Computed values

Zr₄C₃N [R3̄m], Heᵢ by r2SCAN meta-GGA -> single-atom helium binding energy in the host -3.57 eV, ΔV on adding one He atom 5.6 Å3, ΔM_tot of the cell on adding one He atom 0.00 μ_B
zinc-blende InP [F4̄3m], Si_{P} by the study of a defect (r2SCAN, against HSE06's band edges) -> defect formation energy for a midgap Fermi level, minimized over the allowed atomic chemical potentials 1.07 eV
Cu8Mn7FeO16 [P-1] by r2SCAN+U -> shear elastic modulus 46 GPa, E 124 GPa
Tb₂Co₂In(010) surface [Cmmm] by r2SCAN meta-GGA -> electron work function 3.86 eV
Y₂IrGa₃(010) surface [Pmc2₁] by r2SCAN+rVV10 -> electron work function 3.44 eV
L12 Mn₃Ge(111) surface [Pm3̄m] by r2SCAN meta-GGA (remark: on the first side of (111), next to Mn) -> r2SCAN NH₃* dissociation barrier 0.99 eV, kinetic barrier to dissociative adsorption of NH₃ gas with the r2SCAN meta-GGA 0.28 eV, energy of dissociatively adsorbed NH₃ with adjacent fragments, using the r²SCAN functional -1.52 eV, E_TS(NH₃ dissociation, r²SCAN) 0.275 eV
BaHo₂FeS₅ [I4/mcm] by r2SCAN meta-GGA -> mean atomic volume 21.8 Å3/atom
Y₁₁TcF₃₆ [P1] by r2SCAN meta-GGA (remark: the magnetic order is undecided) -> magnetic moment 0.08 Bohr magnetons per atom
Ba₂₄Te₁₅SeO₇₂ [P3m1] by r2SCAN meta-GGA -> theoretical density 6.26 g/cm^3, energy above the convex hull of competing phases 12 meV atom⁻¹, cohesive energy 4.73 eV atom⁻¹
Cu₅Si [P6̄2m] by r2SCAN meta-GGA -> shear elastic modulus 48 GPa, E 130 GPa
ZrSnTe₄ [Cmc2₁] by rev-vdW-DF2 -> formation energy from the elements -0.54 eV atom⁻¹
ScRuIn [P6̄2m] by r2SCAN meta-GGA -> bulk modulus B_0 123 GPa
Mg₈Hg₄Zn₃BeS₁₆ [I4̄m2] by r2SCANh -> magnetic moment 0.00 Bohr magnetons per atom
Ba₄InO [Cmcm] by rev-vdW-DF2 (remark: the magnetic order is undecided) -> max. atomic moment 0.05 μ_B, μ_0M_s 0.06 T, unsigned degree of spin polarisation at E_F 28 %
CaLaFeTiO₆ [P2₁] by r2SCAN meta-GGA -> shear elastic modulus 88 GPa, E 224 GPa
Ag₂HgGeTeSe₃ [Cm], Cdᵢ by a hydrogen-like model (on r2SCAN+rVV10's band mass) (remark: a hydrogen-like estimate) -> HSE06 donor ionization energy 0.01 eV, deepest defect level from the nearest band edge (HSE06) 0.02 eV
Ta₄NbC₄ [I4/m], Se at infinite dilution by r2SCAN meta-GGA -> Se solution energy E_sol 2.97 eV, E_sol(Se) at the solubility limit 4.29 eV, Se impurity relaxation volume Ω_rel 13.4 Å3
cubic BaSnO₃ [Pm3̄m] by the study of doping limits (r2SCAN, against HSE06's band edges) -> p-type pinning energy relative to the VBM 0.80 eV, n-type doping limit below the CBM -1.70 eV
Ga₄Sb₃As [I4̄2m] by r2SCAN meta-GGA -> magnetic moment 0.00 Bohr magnetons per atom
brownmillerite Ba₂In₂O₅ by r2SCAN meta-GGA -> theoretical density 6.33 g/cm^3, energy above the convex hull of competing phases 2 meV atom⁻¹, cohesive energy 4.87 eV atom⁻¹
Pd5Pt5In2 [C2/m] by r2SCAN meta-GGA -> magnetic moment 0.00 Bohr magnetons per atom
Tl2Cu2ZrTe4 [C222] by HSE06 hybrid DFT -> theoretical bandgap energy 1.12 eV
Sc₇V₉O₂₄ [P1] by r2SCAN+U+rVV10 -> shear elastic modulus 84 GPa, E 221 GPa
BaErCuS3 [Cmcm], (011) surface by r2SCAN meta-GGA -> surface energy 0.59 J/m2